Computed values

Task: estimate the r²SCAN+D3(BJ) result for monoclinic C$_{10}$Br$_8$ (space group P2$_1$/c).
Answer: calculated density 3.280 g cm⁻³, average nearest-neighbor distance 1.611 Å, lattice parameter a 10.03 Å, cell length b 9.642 Å, c-axis lattice parameter 8.284 Å and β angle of the conventional unit cell 106.3 deg

Task: estimate the r2SCAN meta-GGA result for trigonal CoNi$_2$Cu$_3$Sn$_6$ (space group P3m1).
Answer: calculated density 8.431 g cm⁻³, average nearest-neighbor distance 2.566 Å, lattice parameter a 4.008 Å, c-axis lattice parameter 15.28 Å and Ni-site bond length averaged over the 8 nearest neighbours 2.588 Å

Task: estimate the DFT (PBEsol) result for orthorhombic FeCo$_2$Pt$_5$ (space group Cmmm).
Answer: calculated density 17.49 g cm⁻³, average nearest-neighbor distance 2.638 Å, lattice parameter a 7.562 Å, cell length b 7.624 Å, c-axis lattice parameter 3.785 Å and Pt-site bond length averaged over the 12 nearest neighbours 2.687 Å

Task: estimate the r2SCAN meta-GGA result for tetragonal ZnZr$_4$In$_5$ (space group P4/mmm).
Answer: calculated density 7.761 g cm⁻³, average nearest-neighbor distance 3.059 Å, lattice parameter a 3.209 Å, c-axis lattice parameter 20.87 Å and Zn-site bond length averaged over the 12 nearest neighbours 3.007 Å

Task: estimate the r2SCAN meta-GGA result for rhombohedral CoIn$_2$TiO$_6$ (space group R3).
Answer: calculated density 6.258 g cm⁻³, average nearest-neighbor distance 1.993 Å, lattice parameter a 5.308 Å, c-axis lattice parameter 14.11 Å and Ti-site bond length averaged over the 6 nearest neighbours 1.996 Å

Q: What does r2SCAN meta-GGA give for trigonal In$_4$B$_2$P$_5$As (space group P3m1)?
A: The calculated density is 4.595 g cm⁻³, the average nearest-neighbor distance is 2.293 Å, the lattice parameter a is 3.895 Å, the c-axis lattice parameter is 19.55 Å and the B-site bond length averaged over the 4 nearest neighbours is 2.243 Å.

Q: What does DFT (PBEsol) give for monoclinic GdY$_3$Lu$_4$O$_{12}$ (space group Pm)?
A: The calculated density is 8.192 g cm⁻³, the average nearest-neighbor distance is 2.186 Å, the lattice parameter a is 5.560 Å, the cell length b is 8.221 Å, the c-axis lattice parameter is 5.835 Å and the β angle of the conventional unit cell is 90.02 deg.

Q: What does r2SCAN meta-GGA give for MgSr (space group Pm-3m)?
A: The calculated density is 2.514 g cm⁻³, the average nearest-neighbor distance is 3.635 Å, the lattice parameter a is 4.197 Å and the Sr-site bond length averaged over the 8 nearest neighbours is 3.635 Å.

Q: What does r2SCAN meta-GGA give for cubic TiIrCuIn (space group F$\bar{4}$3m)?
A: The calculated density is 11.18 g cm⁻³, the average nearest-neighbor distance is 2.723 Å, the lattice parameter a is 6.289 Å and the Ti-site bond length averaged over the 8 nearest neighbours is 2.723 Å.

Task: estimate the r2SCAN meta-GGA result for cubic Sc$_2$RuCu (space group Fm$\bar{3}$m).
Answer: calculated density 6.392 g cm⁻³, average nearest-neighbor distance 2.780 Å, lattice parameter a 6.419 Å and Ru-site bond length averaged over the 8 nearest neighbours 2.780 Å

Q: What does r2SCAN meta-GGA give for body-centered cubic lanthanum metal?
A: The calculated density is 6.028 g cm⁻³, the average nearest-neighbor distance is 3.677 Å, the lattice parameter a is 4.246 Å and the La-site bond length averaged over the 8 nearest neighbours is 3.677 Å.
Measurements on La (Im-3m) find a density of 5.97 g/cm³ (γ, higher allotrope, not at 20 C) and a = 4.26 Å (high-temperature phase above 887 °C).

Q: What does r2SCAN meta-GGA give for TaGe (space group P63/mmc)?
A: The calculated density is 9.673 g cm⁻³, the average nearest-neighbor distance is 2.544 Å, the lattice parameter a is 4.445 Å, the c-axis lattice parameter is 5.087 Å and the Ta-site bond length averaged over the 4 nearest neighbours is 2.555 Å.

Q: What does r2SCAN meta-GGA give for Nb3W2 (space group I4/mmm)?
A: The calculated density is 12.60 g cm⁻³, the average nearest-neighbor distance is 2.785 Å, the lattice parameter a is 3.238 Å, the c-axis lattice parameter is 16.25 Å and the first-shell ⟨d⟩ at the Nb site is 2.960 Å.

Q: What does r2SCAN meta-GGA give for rhombohedral KInF$_3$ (space group R$\bar{3}$)?
A: The calculated density is 3.793 g cm⁻³, the average nearest-neighbor distance is 2.255 Å, the lattice parameter a is 6.536 Å, the c-axis lattice parameter is 14.98 Å and the first-shell ⟨d⟩ at the F site is 2.093 Å.

Q: What does r2SCAN meta-GGA give for InGa6N4Sb3 (space group Cm)?
A: The calculated density is 6.187 g cm⁻³, the average nearest-neighbor distance is 2.131 Å, the lattice parameter a is 13.97 Å, the cell length b is 3.262 Å, the c-axis lattice parameter is 11.25 Å and the β angle of the conventional unit cell is 92.33 deg.

Q: What does r2SCAN meta-GGA give for orthorhombic Pd$_2$PtNiSi$_4$ (space group Amm2)?
A: The calculated density is 8.825 g cm⁻³, the average nearest-neighbor distance is 2.401 Å, the lattice parameter a is 3.393 Å, the cell length b is 6.549 Å, the c-axis lattice parameter is 9.804 Å and the Pd-site bond length averaged over the 11 nearest neighbours is 2.697 Å.

Q: What does DFT (PBEsol) give for tetragonal CrFe$_2$Pt (space group I$\bar{4}$m2) (remark: doubtful)?
A: The calculated density is 12.19 g cm⁻³, the average nearest-neighbor distance is 2.576 Å, the lattice parameter a is 3.644 Å, the c-axis lattice parameter is 7.362 Å and the Cr-site bond length averaged over the 12 nearest neighbours is 2.585 Å.

Q: What does HSE06 hybrid DFT give for tetragonal FrRb$_2$TaTe$_4$ (space group P$\bar{4}$2m) (P222 site ordering, fraction of unlike pairs = 67%)?
A: The calculated density is 4.772 g cm⁻³, the average nearest-neighbor distance is 3.029 Å, the lattice parameter a is 9.206 Å and the c-axis lattice parameter is 8.914 Å.

Task: estimate the r2SCAN meta-GGA result for rhombohedral Ta$_2$Co$_3$NiSi$_6$ (space group R3m).
Answer: calculated density 7.676 g cm⁻³, average nearest-neighbor distance 2.314 Å, lattice parameter a 3.831 Å, c-axis lattice parameter 39.11 Å and Ta-site bond length averaged over the 10 nearest neighbours 2.740 Å

Task: estimate the r2SCAN meta-GGA result for tetragonal Ta$_5$Mn$_4$Co (space group P4/mmm).
Answer: calculated density 13.85 g cm⁻³, average nearest-neighbor distance 2.635 Å, lattice parameter a 3.050 Å, c-axis lattice parameter 15.25 Å and Co-site bond length averaged over the 8 nearest neighbours 2.659 Å

Q: What does r²SCAN+D3(BJ) give for triclinic C$_{10}$H$_8$Br$_2$Cl$_2$As$_2$Pt (space group P$\bar{1}$)?
A: The calculated density is 3.424 g cm⁻³, the average nearest-neighbor distance is 1.381 Å, the lattice parameter a is 3.851 Å, the cell length b is 8.519 Å, the c-axis lattice parameter is 10.52 Å and the As-site bond length averaged over the 2 nearest neighbours is 1.832 Å.

Task: estimate the r2SCAN meta-GGA result for hexagonal CrPtAl (space group P6$_3$/mmc) (remark: not the ground state).
Answer: calculated density 10.23 g cm⁻³, average nearest-neighbor distance 2.580 Å, lattice parameter a 4.324 Å, c-axis lattice parameter 5.492 Å and Cr-site bond length averaged over the 14 nearest neighbours 2.834 Å

Task: estimate the r2SCAN meta-GGA result for Li2SnF6 (space group P321) (-1% biaxial strain in the (10-10) plane) (remark: doubtful: the cell may not be fully relaxed).
Answer: calculated density 4.082 g cm⁻³, average nearest-neighbor distance 1.953 Å, shortest Sn–neighbor distance in the first coordination shell 1.967 Å, longest Sn–X distance (X = first-shell neighbor) 1.975 Å and strain perpendicular to the (10$\bar{1}$0) plane 0.765 %

Task: estimate the r2SCAN meta-GGA result for Lu2Zn3Si (space group Fmmm).
Answer: calculated density 8.737 g cm⁻³, average nearest-neighbor distance 2.630 Å, lattice parameter a 6.975 Å, cell length b 8.502 Å, c-axis lattice parameter 14.72 Å and Lu-site bond length averaged over the 14 nearest neighbours 3.079 Å